Simulation summary

antipolar orthorhombic (Pbca) HfO2 with In on 6.25% of the cation sites and compensating vacancies on 1.56% of the O sites, clamped to the polar phase's (001) plane at 0% biaxial strain, in its own lowest orientation, one quasi-random Hf30In2O63 cell by r²SCAN+rVV10 => effective coordination number of In 6.4, mean bond length of In 2.185 Å, effective coordination number of Hf 6.7, mean bond length of Hf 2.131 Å, effective coordination number of O 3.4, mean bond length of O 2.133 Å